DFT results

Within RPBE at r²SCAN's lattice, substitutional nitrogen on the oxygen site next to substitutional silicon on the hafnium site (N_{O}–Si_{Hf}) in polar orthorhombic HfO2 (space group Pca2_1) (charge +1, at a 3-fold site of O, C1 symmetry, local vibrational mode: the highest of 3, shared by the defect's N and Si) (remark: its lab check passed, but had no case like this) is found to have a harmonic wavenumber of 918 cm-1.
Within HSE06-D3(BJ)//r²SCAN+rVV10, the reaction O-H* + O-La(OH)2* → (O)2La(OH)* + H2O (condensation; following O-H* + LaCp3 → O-La(C5H5)2* + CpH and then O-La(C5H5)2* + H2O → O-La(C5H5)(OH)* + CpH and then O-La(C5H5)(OH)* + H2O → O-La(OH)2* + CpH; the grafted La is bonded to two O and three OH of the surface) on SiO2 (amorphous, OH coverage 4.1 nm⁻²) (1.45 nm² supercell) (remark: not checked against measurements; one patch of a glass that a learned potential made; other bonds change too) is found to have an activation barrier (from the start of the path) of 0.05 eV, a reverse barrier (from the adsorbed products) of 0.23 eV and an overall barrier (largest rise from any state to a later one, desorption included) of 0.91 eV.
Substitutional tungsten on the aluminum site (W_{Al}) in alpha-Al2O3 (M_tot = 1 μ_B at q = -2, M_tot = 0 μ_B at q = -3) was studied in HISS (remark: one charge is never the lowest (negative U); one vibration describes it poorly; a lower state was found; such barriers missed their lab check, and real ones can be far lower), where its classical capture barrier from the configuration-coordinate curves (electron capture at charge -2) equals 0.11 eV and its Marcus capture barrier (electron capture at charge -2) equals 0.06 eV.